| compound | symmetry | system | theory | remark | result |
|---|---|---|---|---|---|
| titanium(IV) carbide | Fm-3m | Ta hopping between interstitial positions | r²SCAN | - | Bader charge of Ta (at the transition state) 1.29 e; magnetic moment of Ta (at the transition state) 0 μB; relaxation volume (at the transition state) 28.9 Å³; shortest Ta-C distance (at the transition state) 1.94 Å; shortest Ta-Ti distance (at the transition state) 2.20 Å |
| adsorbate-free Ta(110) | - | surface Ta atom (bonded to H and 10 Ta; level with the adsorbate-free surface's top heavy atom) beside reacted Ru(EtCp)2 (split into C14H17Ru (on Ta) and H (on Ta)), coverage = 0.81/nm2 | r2SCAN on r2SCAN+rVV10 geometries | other products may be lower | Bader charge of Ta (ground state) 0.05 e; Bader charge of Ta (with the core hole, counting its charge) -0.65 e |
| rhodium aluminide | Pm-3m | vacancy-mediated Ta diffusion, on the Al sublattice, in a pair with one Al vacancy | r²SCAN | - | Bader charge of Ta (at the transition state) 1.52 e; magnetic moment of Ta (at the transition state) 0 μB; relaxation volume (at the transition state) 6.4 Å³; shortest Ta-Rh distance (at the transition state) 2.34 Å |
| OH-terminated amorphous Ta2O5 (4.7 OH nm⁻²) | - | Ta atom (in C8H20N2OTa; bonded to 2 N and O, and to O of the surface) of the adsorbed product of the step O-Ta(NtBu)(NEt2)2* + H2O → O-Ta(NtBu)(NEt2)(OH)* + HNEt2 (earlier: Ta(NtBu)(NEt2)3 binds at O-H and loses NEt2 as HNEt2), coverage = 0.79/nm2 | r2SCAN on r2SCAN+rVV10 geometries | one small patch, and a learned potential made the glass; the surface is metastable, as it has a lower form; the product may have lower forms | Bader charge of Ta (ground state) 2.52 e; Bader charge of Ta (with the core hole, counting its charge) 2.35 e; adsorbate's gain of Bader electrons with the core hole (which overstates the charge transfer) 0.23 |